{"formula": "α-cristobalite SiO2(101) with 4.9 Si-H per nm²", "case": "etch step (*O)3SiH + HF(g) + NH3(g) → (*O)2SiHF + *OH + NH3(g) (HF breaking the Si-O back bond, with NH3 as the proton's relay), 1.63 nm² surface cell", "xc": "rev-vdW-DF2//r²SCAN+rVV10", "remark": "r2SCAN+rVV10 missed its lab check on barriers; a better way to the gas may need less; a higher saddle may lie on the way; the saddle covers only a later part of the step", "overall activation barrier including desorption (largest uphill energy difference from any state to a later one) [eV]": 1.05}
{"formula": "ZnInGaO4", "sg": "R3m", "case": "Pt on Zn's site, ordered model, charge +2, 2 unpaired electrons, no free-carrier scattering, 1e20 defects/cm³, averaged over directions", "xc": "HSE06 (partly with r²SCAN force constants) + T-matrix and Boltzmann transport", "remark": "the same calculation in r2SCAN missed its lab check on dopants that give free carriers; the defect's scattering is probably a little low; leaves out scattering by the defect's spin or reorientation; the real, disordered material conducts heat much less well; probably a little high, from the phonon mesh", "κL reduction at 300 K [%]": 39, "Δ(1/κ) at 300 K [m K/kW]": 25}